At the HSE06 level, the (010) surface of WPt2 (space group Immm) (9.9 Å film) shows a calculated Eg of 0.00 eV.
According to PBEsol, the (110) surface of V3Rh2Pt (space group P4/mmm) (3.8 Å film) has a density of states within about 0.2 eV of the Fermi energy of 1.367 states/eV per atom.
According to LDA, the (110) surface of NH4At (space group P-43m) (9.2 Å film) (remark: doubtful: it includes the strain energy of another functional's geometry) has a specific surface energy of 0.21 J/m^2.
At the HSE06 level, the neutral Rh vacancy (13-fold site) in YSc2Rh3 (space group P4/mmm) (24-atom cell, from the pure elements) (remark: doubtful: it includes the strain energy of another functional's geometry) shows an energy of formation of 2.59 eV.
According to HSE06, the (11-20) surface of Mg4Pd3Au (space group R-3m) (9.0 Å film) (remark: doubtful: it includes the strain energy of another functional's geometry) has a specific surface energy of 1.05 J/m^2.
At the MS1 level, N substituting for Te in Zr5Te4 (space group I4/m) (1 in 12) shows a density of states within about 0.4 eV of the Fermi energy of 0.625 states/eV per atom.
According to HSE06, S incorporated on the O sublattice in CaAu2O4 (space group I4_1/a) (1 in 16) has a calculated widest gap in the density of states around EF of 2.992 eV and a calculated energy gap between occupied and unoccupied states of 2.992 eV.
According to HSE06, HgAuCu4Sb2S8 (space group Amm2) has a calculated Eg of 0.00 eV.
At the r2SCAN level, Ag5Al (space group P-3m1) shows an E_f of -0.01 eV atom⁻¹.
At the PBEsol level, ZrAg5 (space group P4/mmm) shows a density of states within about 0.4 eV of the Fermi energy of 0.476 states/eV per atom.
At the PBEsol level, the (110) surface of Mg4TiPt5 (space group P4/mmm) (6.2 Å film) shows a WF of 4.26 eV.
At the PBEsol level, Hf3Sc3Mn2Ru4 (space group I4/mmm) shows a magnetic moment of 0.29 μ_B/atom.
At the PBEsol level, Ca4FeMnNiC5 (space group Cm) shows a volumetric mass density of 3.496 g cm⁻³, a nearest-neighbor distance averaged over all atoms of 1.893 Å, a lattice parameter a of 11.12 Å, a lattice parameter b of 3.633 Å, a cell parameter along the c axis of 9.926 Å and a β (conventional cell) of 112.5 degrees.
At the PBEsol+D3 level, Zn2AlInN2O2 (space group Pc) shows an E_f of -1.25 eV atom⁻¹.
At the HSE06 level, Cu substituting for Ni (site 1 of 3) in Ni5AuAgIn5 (space group Cm) (1 in 15) shows an energy of substitution of 0.18 eV.
At the PBEsol+DMFT level, In incorporated on the Ir sublattice in Mn2IrRhCo2Al2 (space group P-4m2) (1 in 4) shows a long-time d-shell moment in the paramagnet (maximum over sites) of 3.588 μB and a largest instantaneous d-electron local moment of 3.744 μB.
At the HSE06 level, the (010) surface of Pb5SSe2Te2 (space group I4mm) (9.3 Å film) shows a calculated lowest direct band-gap energy E_dir of 1.206 eV.
At the r2SCAN level, TaNb2Rh3 (space group P4/mmm) shows a density of states within about 0.4 eV of the Fermi energy of 0.775 states/eV per atom.
At the PET-OMat-S (machine-learned potential) level, V2CoNiSi2 (space group R-3m) (remark: doubtful: it relaxed to a cell whose proportions differ from the given one's by over 8%) shows an E_f of -0.11 eV atom⁻¹.
At the LDA level, a neutral native Ga interstitial in Mg14GaSn (space group P4/mmm) (32-atom cell) shows a density of states within about 0.4 eV of the Fermi energy of 0.398 states/eV per atom.
According to PBEsol, K2InGaTe4 (space group I-4) has a calculated Eg of 1.23 eV.
According to optB88-vdW, BaIr2Sn2 (space group I4/mmm) has a density of states within about 0.2 eV of the Fermi energy of 0.336 states/eV per atom.
According to EAM (force field), the (101) surface of Zr4NiCu (space group P4/mcc) (4.0 Å film) has a specific surface energy of 1.95 J/m^2.
At the vdW-DF3-opt2 level, the (010) surface of Ca5ZnO6 (space group C2/m) (14.9 Å film) (remark: doubtful: it includes the strain energy of another functional's geometry) shows a specific surface energy of 1.59 J/m^2.